First-principles data

crystal & space group & functional & result \\
\hline
B2 LiTl & - & DFT (r2SCAN) & density 8.57 g/cm³; energy above competing phases -26 meV/atom; cohesive energy 2.08 eV/atom; states at Fermi level 0.33 per eV per atom \\
Ba4As2O & Cmce, No. 64 & DD-r2SCANH with spin-orbit coupling & excess of the least direct gap over the band gap by DD-r2SCANH 0.00 eV \\